At the SevenNet-l3i5 (machine-learned potential) level, Cd2Si2SbAs3 (space group C2) shows an incompressibility of 51 GPa.